First-principles data

[r2SCAN+rVV10 and r2SCAN] monoclinic YAgTeSe (P21): frequency of the strongest Raman-active phonon = 154 cm-1, percentage of the total Raman spectral area in the strongest line = 36, scattering efficiency of the strongest Raman line = 1800 ×10⁻⁹ per cm per sr, total Raman scattering efficiency = 5000 ×10⁻⁹ per cm per sr, directionally averaged high-frequency permittivity = 8.98
[r2SCAN meta-GGA] monoclinic AgAlSeS (Cc): frequency of the strongest Raman-active phonon = 243 cm-1, percentage of the total Raman spectral area in the strongest line = 43, scattering efficiency of the strongest Raman line = 640 ×10⁻⁹ per cm per sr, total Raman scattering efficiency = 1500 ×10⁻⁹ per cm per sr, directionally averaged high-frequency permittivity = 5.68
[r2SCAN meta-GGA] trigonal MgInAlF6 (P312): frequency of the strongest Raman-active phonon = 534 cm-1, percentage of the total Raman spectral area in the strongest line = 46, scattering efficiency of the strongest Raman line = 16 ×10⁻⁹ per cm per sr, total Raman scattering efficiency = 34 ×10⁻⁹ per cm per sr, directionally averaged high-frequency permittivity = 2.33
[r2SCAN meta-GGA] Ag2MgGeS4 (Pmn21): frequency of the strongest Raman-active phonon = 360 cm-1, percentage of the total Raman spectral area in the strongest line = 31, scattering efficiency of the strongest Raman line = 1600 ×10⁻⁹ per cm per sr, total Raman scattering efficiency = 5000 ×10⁻⁹ per cm per sr, directionally averaged high-frequency permittivity = 5.60
[r2SCAN meta-GGA] Sr2ScGaO5 (Ima2): frequency of the strongest Raman-active phonon = 700 cm-1, percentage of the total Raman spectral area in the strongest line = 31, scattering efficiency of the strongest Raman line = 40 ×10⁻⁹ per cm per sr, total Raman scattering efficiency = 130 ×10⁻⁹ per cm per sr, directionally averaged high-frequency permittivity = 3.65
[r2SCAN meta-GGA] trigonal La6MgSn2S14 (P3): frequency of the strongest Raman-active phonon = 343 cm-1, percentage of the total Raman spectral area in the strongest line = 20, scattering efficiency of the strongest Raman line = 850 ×10⁻⁹ per cm per sr, total Raman scattering efficiency = 4200 ×10⁻⁹ per cm per sr, directionally averaged high-frequency permittivity = 6.45
[r2SCAN+rVV10 and r2SCAN] cubic Ag3VSe4 (P-43m): frequency of the strongest Raman-active phonon = 186 cm-1, percentage of the total Raman spectral area in the strongest line = 40, scattering efficiency of the strongest Raman line = 3100 ×10⁻⁹ per cm per sr, total Raman scattering efficiency = 7800 ×10⁻⁹ per cm per sr, directionally averaged high-frequency permittivity = 6.24
[r2SCAN meta-GGA] orthorhombic ZnBeSe2 (Pna21): frequency of the strongest Raman-active phonon = 186 cm-1, percentage of the total Raman spectral area in the strongest line = 41, scattering efficiency of the strongest Raman line = 200 ×10⁻⁹ per cm per sr, total Raman scattering efficiency = 480 ×10⁻⁹ per cm per sr, directionally averaged high-frequency permittivity = 5.97